Simulation summary

With transition-state theory on optB88-vdW//r2SCAN+rVV10, we obtain for the reaction Hf(NMe2)4 → C8H23HfN4* + H* (by C-H scission; Hf(NMe2)4 = tetrakis(dimethylamido)hafnium) at a full inhibitor layer of trimethoxy(phenyl)silane (bound by SiPh(OMe)3 → SiC9H13O3* + ½ H2; 1.3 per nm²), less one molecule per cell, on bare W(110) (1.48 nm² cell, gas at 10 Pa) (remark: not checked against measurements; with estimated vibrations) an Arrhenius activation energy of the surface reaction starting from the adsorbed state at 250 °C of 0.45 eV, a decadic logarithm of the rate coefficient in s⁻¹ for reaction out of the adsorbed state at 250 °C of 8.8, a common logarithm of the rate coefficient for the reverse process (per second) at 250 °C of 0.2 and a decadic logarithm of the reaction probability per incident molecule at 250 °C of 0.0.